Task: estimate the PBE result for a thin (010)-oriented layer of calcium diantimonide (CaSb$_2$) (~9 Å thick, outermost Ca replaced by Ba).
Answer: mean distance to the nearest neighbour 3.046 Å, height between the outermost atoms 7.437 Å and distance from a replaced site to the nearest atom of the rest of the film 3.466 Å

Q: What does PET-OMAD-S (machine-learned potential) give for Sr3Zn6SbAs5 (P31m)?
A: The volume is 22.6 Å³ per atom.